First-principles data

Cu at the Σ11 (332)[1-10] symmetric tilt grain boundary in bcc Mo, site of lowest segregation energy, one solute atom per 0.93 nm²; DFT-r2SCAN; shortest Cu-Mo distance from the solute 2.51 Å; Bader charge of the Cu solute -0.59 e; Voronoi volume of the Cu solute 15.1 Å³